Relaxed structures from a DFT study of these cases:
- an O vacancy with 2 N in place of 2 O beside it near the interface of monoclinic HfO2(001) on amorphous SiO2
- an O vacancy near the interface of monoclinic HfO2(001) on amorphous SiO2

They can include metastable forms and reference structures, such as a clean host or a free molecule. Learned potentials proposed many of the starting structures, and made any amorphous part.

A periodic cell (Hf50N2O175Si39, charge +4), relaxed in r2SCAN:
266
Lattice="11.4649 0 0 0.1224 11.5557 0 0 0 26.6217" pbc="T T T"
O 0.542 4.085 0.017
O 10.468 1.847 0.072
O 2.856 8.645 0.087
O 7.914 8.841 0.119
O 3.43 11.316 0.085
O 1.163 6.736 0.19
O 6.066 4.136 0.265
O 2.751 2.275 0.504
O 0.547 9.3 0.472
O 7.409 0.271 0.592
O 9.628 5.253 0.553
Hf 5.629 11.384 0.645
O 5.408 6.959 0.763
Hf 3.483 6.768 0.952
Hf 9.961 8.994 0.959
Hf 0.747 2.221 1.185
Hf 7.697 4.486 1.19
Hf 9.107 0.78 1.364
Hf 4.641 3.167 1.374
Hf 2.356 10.089 1.533
Hf 0.088 5.561 1.555
O 3.538 4.878 1.743
Hf 6.776 7.978 1.653
O 1.14 0.297 1.768
O 8.233 2.673 1.765
O 5.788 9.71 1.87
O 10.599 7.344 2.01
O 5.408 1.421 2.355
O 7.698 6.139 2.442
O 10.075 10.672 2.39
O 0.85 3.755 2.523
O 3.23 8.329 2.56
O 10.751 1.728 2.71
O 8.557 8.643 2.723
O 6.235 4.006 2.792
O 1.622 6.257 2.814
O 3.788 10.935 2.796
O 3.474 2.823 3.227
O 10.277 5.096 3.223
O 8.083 0.537 3.257
O 1.177 9.706 3.256
O 5.838 7.558 3.481
Hf 7.064 2.258 3.643
Hf 0.262 11.527 3.623
Hf 2.548 4.592 3.674
Hf 9.435 6.937 3.689
Hf 4.77 9.316 3.733
Hf 3.905 1.025 4.013
Hf 10.784 3.327 4.112
Hf 6.257 5.661 4.134
Hf 1.698 7.911 4.104
Hf 8.6 10.284 4.066
O 1.866 0.75 4.409
O 8.775 3.011 4.485
O 4.254 5.373 4.456
O 6.585 10.008 4.451
O 11.159 7.515 4.584
O 5.793 1.282 5.034
O 10.472 10.514 5.042
O 1.224 3.599 5.087
O 8.144 5.894 5.114
O 3.569 8.213 5.152
O 11.063 1.433 5.322
O 6.513 3.747 5.373
O 1.983 6.038 5.409
O 8.872 8.35 5.394
O 4.301 10.679 5.377
O 3.516 2.012 5.907
O 10.408 4.361 5.937
O 1.288 8.945 5.929
O 8.199 11.272 5.92
O 5.882 6.557 6.045
Hf 1.514 1.698 6.245
Hf 8.399 4.018 6.305
Hf 3.859 6.327 6.327
Hf 10.775 8.583 6.328
Hf 6.211 10.917 6.277
Hf 9.82 0.387 6.675
Hf 5.24 2.711 6.682
Hf 0.68 5.026 6.739
Hf 3.023 9.62 6.731
Hf 7.612 7.315 6.769
O 8.875 2.199 7.132
O 4.267 4.49 7.121
O 6.599 9.076 7.104
O 2.056 11.412 7.058
O 11.245 6.829 7.277
O 10.784 10.248 7.648
O 6.118 1.008 7.672
O 1.557 3.324 7.702
O 8.479 5.617 7.793
O 3.903 7.908 7.764
O 11.47 1.257 7.933
O 6.919 3.591 7.991
O 2.339 5.872 8.035
O 4.691 10.471 8.003
O 9.268 8.154 8.076
O 8.719 0.038 8.528
O 1.909 9.258 8.545
O 4.194 2.389 8.561
O 11.007 4.641 8.58
O 6.56 6.998 8.701
Hf 7.772 1.82 8.864
Hf 3.252 4.18 8.921
Hf 5.548 8.748 8.933
Hf 0.99 11.089 8.864
Hf 10.117 6.439 9.053
Hf 4.619 0.555 9.286
Hf 0.062 2.849 9.291
Hf 9.327 9.811 9.318
Hf 7.028 5.151 9.408
Hf 2.346 7.47 9.376
O 2.621 0.216 9.69
O 7.294 9.499 9.697
O 9.535 2.369 9.848
O 5.007 4.912 9.812
O 0.4 6.948 9.996
O 11.159 10.104 10.194
O 6.511 0.787 10.289
O 1.909 3.154 10.268
O 4.226 7.758 10.391
O 0.345 0.982 10.548
O 8.87 5.292 10.472
O 7.213 3.252 10.56
O 2.737 5.574 10.658
O 4.971 10.177 10.713
O 9.539 7.869 10.836
O 4.22 1.558 11.097
O 1.886 8.679 11.138
O 11.146 3.884 11.212
O 8.91 10.943 11.228
Hf 2.23 1.391 11.395
Hf 9.154 3.471 11.459
O 6.628 6.17 11.52
Hf 7.004 10.412 11.486
Hf 4.637 5.895 11.569
Hf 11.427 7.949 11.808
Hf 5.985 2.13 11.859
Hf 3.534 9.284 11.871
Hf 10.755 11.349 11.889
Hf 1.415 4.577 12
O 5.044 3.952 12.423
Hf 8.212 7.102 12.404
O 2.595 11.095 12.364
O 7.269 8.795 12.509
O 11.014 9.594 12.745
O 2.545 2.99 12.777
O 1.384 6.745 12.812
O 6.047 0.107 12.886
N 1.3 0.207 12.962
N 9.903 1.569 12.961
O 7.665 2.488 12.995
O 10.278 6.428 12.998
O 3.91 7.639 12.995
O 3.315 5.28 13.315
Si 3.915 3.483 13.581
O 9.385 4.057 13.639
O 4.755 1.949 13.698
O 0.506 4.493 13.732
Si 2.718 6.753 13.735
Si 8.923 2.474 14.056
Si 10.569 5.171 14.076
Si 5.366 0.549 14.303
O 1.93 9.551 14.28
O 8.119 6.848 14.385
Si 1.196 11.03 14.512
O 4.411 11.092 14.924
O 11.136 10.908 15.027
O 3.86 3.685 15.151
O 2.508 7.226 15.259
O 6.521 0.747 15.366
O 9.425 8.867 15.42
O 1.915 0.262 15.64
O 8.525 2.283 15.606
O 10.486 5.211 15.664
Si 2.008 8.71 15.712
Si 8.427 7.609 15.792
Si 10.639 9.711 16.06
Si 3.398 11.136 16.229
O 0.506 8.775 16.271
Si 7.129 1.823 16.407
O 7.031 8.044 16.441
O 6.128 3.092 16.484
Si 4.664 3.815 16.544
O 3.033 9.592 16.607
O 4.822 5.401 16.727
O 9.144 6.799 17.014
Si 10.369 5.764 17.191
O 3.808 0.505 17.415
O 10.206 10.367 17.439
O 3.688 3.141 17.624
O 0.307 6.469 17.554
O 4.801 7.885 17.686
O 7.285 1.065 17.815
Si 6.315 8.485 17.82
O 6.527 10.087 17.814
Si 4.373 6.343 17.97
O 2.801 6.178 18.221
Si 3.291 1.764 18.358
O 10.117 4.666 18.366
O 1.71 1.645 18.62
Si 7.157 11.266 18.739
Si 1.325 6.407 18.815
Si 10.165 10.692 19.029
O 5.234 5.781 19.21
O 6.859 7.86 19.231
O 10.931 0.44 19.307
O 8.597 10.894 19.379
O 1.345 7.8 19.591
O 4.107 1.741 19.725
Si 0.59 1.482 19.799
Si 10.876 4.393 19.812
O 0.797 5.24 19.796
O 10.814 9.48 19.875
O 6.049 11.411 19.894
O 11.264 2.857 20.014
Si 6.351 6.562 20.077
O 7.598 5.596 20.372
Si 0.771 8.987 20.483
O 1.914 10.145 20.463
Si 4.924 0.792 20.738
O 9.95 4.823 21.07
O 1.333 1.019 21.177
O 5.586 6.873 21.491
O 5.935 1.713 21.577
Si 8.456 5.041 21.626
Si 2.303 11.245 21.601
O 3.91 11.539 21.596
O 5.272 4.219 21.916
O 0.546 8.534 22.026
O 7.803 3.635 22.168
Si 6.301 3.048 22.376
Si 5.082 5.717 22.512
O 8.385 6.173 22.815
O 1.765 10.627 23.033
O 3.581 5.851 23.053
Si 0.777 9.358 23.392
O 6.004 5.78 23.849
O 6.063 2.576 23.927
Si 7.384 6.555 24.04
O 10.82 9.827 23.995
O 10.089 0.708 24.318
O 1.657 4.795 24.3
O 7.092 8.119 24.291
O 11.283 2.972 24.373
Si 3.192 5.208 24.49
O 8.28 10.371 24.478
O 3.534 1.427 24.579
O 1.35 8.385 24.559
O 10.633 5.455 24.756
Si 9.797 10.765 24.784
Si 4.79 2.466 24.881
O 4.047 3.895 24.929
Si 0.319 4.365 25.024
Si 11.078 1.611 25.167
Si 7.267 9.389 25.277
O 8.063 5.98 25.421
O 1.103 1.048 25.664
O 3.409 6.238 25.684
O 5.938 10.191 25.701
Si 9.635 6.164 25.795
Si 2.737 1.08 25.949
O 10.093 7.678 26.016
Si 1.368 8.218 26.151
O 5.191 1.839 26.361
O 9.92 10.774 26.424

A periodic cell (Hf50N2O175Si39), relaxed in r2SCAN:
266
Lattice="11.4649 0 0 0.1224 11.5557 0 0 0 26.6217" pbc="T T T"
O 0.512 4.059 0.028
O 10.46 1.811 0.079
O 2.841 8.626 0.079
O 7.899 8.831 0.109
O 3.416 11.298 0.079
O 1.138 6.707 0.199
O 6.076 4.147 0.276
O 2.734 2.271 0.491
O 9.613 5.255 0.536
O 0.543 9.283 0.498
O 7.41 0.231 0.598
O 5.415 6.987 0.74
Hf 5.634 11.384 0.669
Hf 3.505 6.756 0.935
Hf 9.95 8.993 0.969
Hf 0.738 2.203 1.207
Hf 7.692 4.471 1.207
Hf 9.076 0.769 1.385
Hf 4.663 3.17 1.374
Hf 2.357 10.07 1.542
Hf 0.087 5.554 1.573
O 3.545 4.874 1.734
Hf 6.77 7.974 1.668
O 1.148 0.291 1.772
O 8.248 2.666 1.776
O 5.787 9.708 1.869
O 10.585 7.33 1.993
O 5.412 1.416 2.345
O 7.691 6.138 2.434
O 10.075 10.665 2.385
O 0.854 3.741 2.528
O 3.23 8.32 2.551
O 10.76 1.715 2.724
O 8.561 8.642 2.714
O 6.233 3.993 2.791
O 1.614 6.241 2.823
O 3.791 10.932 2.782
O 3.469 2.816 3.213
O 10.279 5.089 3.224
O 8.086 0.534 3.264
O 1.18 9.7 3.253
O 5.835 7.557 3.483
Hf 0.27 11.522 3.648
Hf 7.071 2.262 3.662
Hf 2.549 4.586 3.694
Hf 9.439 6.939 3.697
Hf 4.771 9.32 3.746
Hf 3.901 1.022 4.022
Hf 10.797 3.32 4.14
Hf 6.255 5.656 4.144
Hf 1.711 7.904 4.121
Hf 8.6 10.279 4.089
O 1.87 0.719 4.427
O 4.255 5.361 4.448
O 6.586 10.019 4.432
O 8.788 3.005 4.476
O 11.166 7.519 4.568
O 5.793 1.282 5.017
O 10.484 10.517 5.048
O 1.241 3.595 5.092
O 8.153 5.898 5.083
O 3.574 8.219 5.141
O 11.085 1.434 5.334
O 6.523 3.739 5.35
O 1.995 6.035 5.412
O 8.888 8.358 5.362
O 4.303 10.69 5.355
O 3.517 2.008 5.885
O 10.422 4.348 5.941
O 1.291 8.963 5.909
O 8.208 11.267 5.915
O 5.889 6.537 6.028
Hf 1.522 1.68 6.299
Hf 8.403 4.01 6.314
Hf 10.787 8.575 6.342
Hf 6.204 10.935 6.293
Hf 3.861 6.303 6.356
Hf 9.837 0.38 6.709
Hf 5.238 2.704 6.699
Hf 0.695 4.999 6.782
Hf 7.627 7.319 6.754
Hf 3.028 9.627 6.752
O 6.609 9.08 7.042
O 8.899 2.199 7.113
O 4.266 4.473 7.117
O 2.104 11.432 7.127
O 11.271 6.812 7.238
O 6.126 1.013 7.651
O 1.57 3.295 7.708
O 8.492 5.616 7.723
O 3.915 7.91 7.723
O 10.82 10.232 7.67
O 6.932 3.586 7.942
O 0.014 1.227 7.954
O 2.362 5.855 8.037
O 9.298 8.143 8.02
O 4.703 10.483 7.958
O 8.75 0.042 8.499
O 4.159 2.359 8.52
O 1.911 9.229 8.51
O 11.058 4.635 8.612
O 6.573 7.01 8.623
Hf 7.811 1.826 8.88
Hf 5.574 8.769 8.9
Hf 3.215 4.135 8.974
Hf 10.154 6.449 9.05
Hf 1 11.067 8.962
Hf 7.013 5.178 9.347
Hf 9.386 9.803 9.334
Hf 4.599 0.571 9.352
Hf 0.044 2.789 9.4
Hf 2.383 7.474 9.394
O 7.361 9.457 9.613
O 2.647 0.044 9.838
O 4.995 4.917 9.766
O 9.498 2.386 9.883
O 0.44 6.987 9.954
O 6.535 0.812 10.247
O 1.897 3.106 10.311
O 8.849 5.36 10.329
O 4.292 7.705 10.304
O 11.215 9.989 10.271
O 0.34 0.917 10.541
O 7.157 3.337 10.482
O 2.734 5.535 10.644
O 5.107 10.138 10.552
O 9.58 7.872 10.767
O 4.237 1.641 11.069
O 1.982 8.795 11.102
O 8.936 10.931 11.087
O 11.101 3.788 11.267
Hf 7.081 10.386 11.412
Hf 9.019 3.635 11.512
Hf 4.671 5.922 11.53
O 6.655 6.16 11.459
Hf 2.228 1.13 11.653
Hf 11.489 8.139 11.742
Hf 6.061 2.196 11.813
Hf 3.667 9.401 11.816
Hf 1.41 4.524 11.989
Hf 10.714 11.384 12.11
O 5.061 3.993 12.432
Hf 8.313 7.054 12.392
O 7.308 8.75 12.409
O 3.381 11.159 12.515
O 1.441 6.809 12.664
O 6.049 0.04 12.805
O 2.535 2.976 12.809
N 7.848 2.446 12.853
O 3.985 7.658 12.921
O 10.97 9.637 12.861
N 0.789 0.59 13.074
O 9.129 4.896 13.079
O 10.409 6.933 13.132
O 3.295 5.301 13.299
Si 3.913 3.496 13.535
O 0.326 4.665 13.622
Si 2.741 6.82 13.613
O 9.355 0.448 13.667
O 4.795 1.966 13.695
Si 10.429 5.452 13.908
Si 5.376 0.533 14.171
Si 8.355 1.562 14.16
O 1.852 9.747 14.236
O 8.111 7.015 14.4
Si 1.172 11.291 14.462
O 6.797 0.879 15.016
O 3.798 3.675 15.117
O 2.523 7.355 15.122
O 4.704 11.156 15.184
O 11.315 11.01 15.395
O 2.128 0.456 15.477
O 10.245 5.217 15.507
O 9.396 9.035 15.502
Si 1.958 8.819 15.573
O 8.523 2.248 15.687
Si 8.442 7.735 15.791
O 0.496 8.667 16.228
Si 10.71 9.722 16.151
Si 3.425 11.195 16.212
Si 7.104 1.843 16.393
O 5.991 3 16.478
Si 4.545 3.771 16.518
O 7.026 8.076 16.48
O 2.968 9.668 16.541
O 4.729 5.347 16.763
Si 10.287 5.731 17.036
O 9.17 6.896 17.007
O 0.298 6.303 17.371
O 3.727 0.46 17.534
O 3.557 3.114 17.602
O 4.737 7.853 17.644
O 10.272 10.148 17.636
O 7.098 0.986 17.741
Si 6.237 8.461 17.812
O 6.365 10.066 17.849
Si 4.28 6.332 17.962
O 10.02 4.661 18.265
O 2.716 6.249 18.266
Si 3.18 1.749 18.369
O 1.596 1.625 18.627
Si 1.186 6.429 18.707
Si 7.016 11.243 18.734
Si 10.059 10.677 19.126
O 5.114 5.787 19.23
O 6.755 7.854 19.246
O 10.767 0.482 19.331
O 1.018 7.852 19.434
O 8.467 10.903 19.36
Si 10.77 4.415 19.716
O 0.673 5.287 19.731
Si 0.468 1.486 19.792
O 3.979 1.803 19.758
O 5.929 11.444 19.898
O 11.188 2.891 19.983
Si 6.243 6.557 20.082
O 10.648 9.593 20.174
O 7.477 5.568 20.349
O 1.823 10.099 20.449
Si 0.644 8.969 20.51
Si 4.803 0.827 20.736
O 9.844 4.835 20.981
O 1.204 0.986 21.165
O 5.508 6.88 21.505
O 5.832 1.726 21.578
Si 8.371 5.038 21.588
Si 2.193 11.218 21.58
O 3.795 11.542 21.571
O 5.227 4.229 21.934
O 0.583 8.423 22.039
O 7.746 3.621 22.14
Si 6.241 3.045 22.389
Si 5.032 5.724 22.542
O 8.327 6.181 22.76
O 1.686 10.589 23.011
O 3.533 5.843 23.071
Si 0.73 9.297 23.396
O 5.985 5.796 23.848
O 6.043 2.55 23.928
O 10.749 9.771 23.923
Si 7.369 6.577 24.028
O 10.106 0.665 24.305
O 1.647 4.732 24.315
O 7.077 8.138 24.27
O 11.243 2.947 24.39
Si 3.171 5.19 24.523
O 8.251 10.381 24.479
O 3.508 1.413 24.568
O 1.309 8.371 24.585
O 10.633 5.446 24.75
Si 9.783 10.729 24.78
Si 4.767 2.441 24.895
O 4.055 3.88 24.904
Si 0.298 4.338 25.043
Si 11.07 1.577 25.183
Si 7.239 9.399 25.291
O 8.079 5.988 25.369
O 1.097 1.017 25.648
O 3.415 6.228 25.679
O 5.903 10.185 25.695
Si 9.64 6.173 25.79
Si 2.73 1.064 25.956
O 10.092 7.686 25.998
Si 1.343 8.19 26.185
O 5.169 1.819 26.359
O 9.943 10.734 26.4

A periodic cell (Hf50N2O175Si39, charge +3, net moment 1 μB), relaxed in r2SCAN:
266
Lattice="11.4649 0 0 0.1224 11.5557 0 0 0 26.6217" pbc="T T T"
O 0.535 4.079 0.033
O 10.485 1.843 0.085
O 2.903 8.637 0.082
O 7.957 8.853 0.115
O 3.447 11.318 0.084
O 1.196 6.731 0.214
O 6.144 4.153 0.314
O 2.79 2.294 0.5
O 0.61 9.311 0.495
O 7.458 0.272 0.608
O 9.667 5.295 0.553
Hf 5.691 11.404 0.637
O 5.501 7.014 0.73
Hf 3.591 6.783 0.911
Hf 10.018 9.02 0.953
Hf 0.784 2.246 1.185
Hf 7.763 4.505 1.228
Hf 4.715 3.18 1.349
Hf 9.135 0.792 1.37
Hf 2.417 10.102 1.522
Hf 0.149 5.588 1.559
Hf 6.849 8.002 1.659
O 1.198 0.319 1.767
O 8.318 2.701 1.816
O 3.634 4.914 1.763
O 5.873 9.739 1.891
O 10.661 7.369 2.017
O 5.487 1.467 2.365
O 10.145 10.705 2.4
O 0.927 3.785 2.524
O 7.771 6.178 2.47
O 3.306 8.366 2.568
O 10.826 1.765 2.725
O 8.634 8.68 2.729
O 6.325 4.042 2.85
O 1.68 6.281 2.838
O 3.864 10.976 2.776
O 3.539 2.852 3.21
O 10.338 5.125 3.236
O 8.148 0.562 3.274
O 1.252 9.741 3.26
O 5.893 7.58 3.485
Hf 0.23 0.011 3.614
Hf 7.174 2.303 3.662
Hf 2.65 4.63 3.66
Hf 9.52 6.976 3.691
Hf 4.855 9.359 3.717
Hf 4.006 1.067 3.991
Hf 10.873 3.367 4.115
Hf 1.794 7.947 4.097
Hf 8.693 10.314 4.067
Hf 6.347 5.706 4.158
O 1.961 0.797 4.407
O 8.87 3.049 4.532
O 4.348 5.386 4.504
O 6.681 10.024 4.47
O 11.253 7.556 4.586
O 5.888 1.326 5.043
O 10.565 10.557 5.044
O 1.316 3.656 5.082
O 8.238 5.938 5.136
O 3.672 8.255 5.169
O 11.162 1.48 5.321
O 4.394 10.732 5.347
O 2.092 6.105 5.422
O 8.97 8.396 5.396
O 6.63 3.805 5.46
O 3.625 2.097 5.888
O 1.391 9.016 5.911
O 8.303 11.329 5.923
O 10.518 4.419 5.955
O 5.98 6.648 6.056
Hf 1.62 1.767 6.219
Hf 3.963 6.391 6.344
Hf 10.884 8.653 6.307
Hf 6.313 10.976 6.26
Hf 8.518 4.077 6.351
Hf 9.927 0.435 6.668
Hf 5.34 2.752 6.701
Hf 0.789 5.117 6.725
Hf 3.134 9.672 6.711
Hf 7.727 7.356 6.772
O 6.759 9.149 7.146
O 2.189 11.478 7.051
O 8.998 2.253 7.163
O 4.44 4.577 7.175
O 11.369 6.921 7.276
O 10.906 10.308 7.644
O 6.247 1.07 7.675
O 1.681 3.42 7.678
O 8.597 5.691 7.8
O 4.03 7.987 7.803
O 0.14 1.327 7.905
O 4.81 10.543 7.928
O 2.473 5.972 8.05
O 9.368 8.216 8.074
O 7.079 3.629 8.156
O 8.844 0.087 8.531
O 4.272 2.432 8.538
O 2.016 9.318 8.519
O 11.155 4.77 8.583
O 6.657 7.033 8.729
Hf 1.117 11.133 8.818
Hf 7.97 1.873 8.923
Hf 3.394 4.268 8.925
Hf 5.686 8.823 8.919
Hf 10.272 6.563 9.063
Hf 4.759 0.6 9.226
Hf 0.214 2.962 9.229
Hf 9.404 9.837 9.337
Hf 2.511 7.577 9.433
Hf 7.172 5.249 9.489
O 2.747 0.236 9.708
O 7.402 9.557 9.777
O 9.708 2.431 9.871
O 5.157 4.846 9.951
O 0.545 7.181 10.025
O 2.078 3.217 10.234
O 11.246 10.232 10.2
O 6.6 0.876 10.28
O 9.032 5.458 10.428
O 0.488 1.138 10.472
O 4.403 7.803 10.487
O 5.111 10.242 10.519
O 2.879 5.653 10.607
O 9.731 8.057 10.825
O 7.461 3.326 10.889
O 4.357 1.639 11.054
O 11.363 3.995 11.124
O 2.099 8.97 11.152
O 8.953 11.031 11.164
Hf 2.354 1.46 11.319
O 6.74 6.21 11.549
Hf 10.553 0.228 11.632
Hf 9.452 3.67 11.573
Hf 4.754 5.95 11.624
Hf 7.042 10.485 11.569
Hf 6.078 2.2 11.825
Hf 0.15 8.316 11.765
Hf 3.833 9.45 11.918
Hf 1.584 4.716 12.017
Hf 8.404 7.107 12.436
O 7.512 8.855 12.458
O 2.729 11.267 12.531
O 5.154 3.883 12.627
O 1.509 6.896 12.564
O 11.244 10.213 12.722
O 2.596 3.013 12.772
N 9.797 1.83 12.856
N 1.433 0.278 12.952
O 7.264 0.975 12.992
O 5.382 10.724 12.971
O 3.985 7.82 13.099
O 9.264 4.894 13.153
O 3.359 5.434 13.24
O 10.485 7.072 13.182
O 4.714 1.654 13.635
Si 3.997 3.196 13.599
O 0.422 4.794 13.583
Si 2.735 6.891 13.642
Si 8.554 1.463 13.854
Si 10.537 5.569 13.978
O 1.525 9.34 14.138
Si 0.653 10.77 14.191
Si 4.97 0.115 14.267
O 8.088 6.946 14.391
O 10.619 10.83 14.931
O 3.856 10.989 14.988
O 3.789 3.567 15.104
O 2.253 7.142 15.165
O 6.123 0.261 15.367
O 8.194 1.736 15.382
O 1.418 11.552 15.47
O 10.424 5.358 15.567
Si 1.558 8.55 15.601
O 8.874 9.063 15.742
Si 8.171 7.593 15.866
O 11.468 8.579 16.016
Si 10.291 9.723 16.094
Si 2.758 10.993 16.182
Si 6.812 1.385 16.305
O 5.912 2.727 16.415
O 6.689 7.746 16.447
Si 4.517 3.583 16.549
O 2.469 9.438 16.595
O 4.754 5.139 16.844
O 8.98 6.779 17.027
Si 10.249 5.787 17.135
O 3.2 0.307 17.388
O 3.442 2.929 17.535
O 10.311 10.43 17.515
O 0.137 6.535 17.609
O 7.125 0.759 17.74
O 4.507 7.701 17.694
Si 6.021 8.295 17.808
O 6.279 9.885 17.811
Si 4.171 6.137 17.996
O 2.594 5.936 18.144
Si 2.967 1.611 18.335
O 10.031 4.611 18.255
O 1.41 1.649 18.713
Si 6.996 11.012 18.733
Si 1.194 6.337 18.822
Si 10.06 10.568 19.107
O 6.618 7.725 19.211
O 4.96 5.679 19.322
O 8.449 10.606 19.324
O 10.675 0.353 19.585
O 3.942 1.533 19.59
O 1.364 7.708 19.634
Si 10.71 4.353 19.75
O 0.649 5.16 19.774
Si 0.348 1.441 19.931
O 10.752 9.326 19.881
O 5.944 11.27 19.919
O 11.005 2.814 20.079
Si 6.142 6.458 20.102
O 7.396 5.491 20.341
Si 0.732 8.901 20.499
O 1.8 10.131 20.466
Si 4.8 0.713 20.677
O 9.793 4.874 20.97
O 1.198 0.999 21.255
O 5.793 1.734 21.421
O 5.491 6.852 21.539
Si 8.318 5.003 21.578
Si 2.196 11.22 21.621
O 3.802 11.518 21.601
O 5.218 4.209 21.971
O 0.536 8.46 22.048
O 7.732 3.565 22.114
Si 6.224 2.988 22.322
Si 5.034 5.702 22.584
O 8.286 6.14 22.756
O 3.533 5.826 23.101
O 1.711 10.579 23.05
Si 0.744 9.298 23.413
O 6.033 2.434 23.846
O 5.976 5.796 23.901
Si 7.372 6.561 24.039
O 10.779 9.768 23.983
O 10.135 0.677 24.31
O 1.695 4.679 24.347
O 7.116 8.132 24.282
O 11.228 2.975 24.392
Si 3.211 5.152 24.542
O 8.28 10.399 24.495
O 3.519 1.403 24.566
O 1.347 8.357 24.585
O 10.686 5.488 24.755
Si 9.81 10.749 24.794
Si 4.798 2.404 24.861
O 4.126 3.861 24.929
Si 0.319 4.349 25.039
Si 11.085 1.604 25.181
Si 7.281 9.395 25.285
O 8.117 5.999 25.383
O 1.119 1.076 25.679
O 3.459 6.189 25.706
O 5.945 10.178 25.715
Si 9.679 6.197 25.789
Si 2.756 1.084 25.958
O 10.142 7.705 26.022
Si 1.401 8.205 26.18
O 5.218 1.813 26.343
O 9.975 10.771 26.422
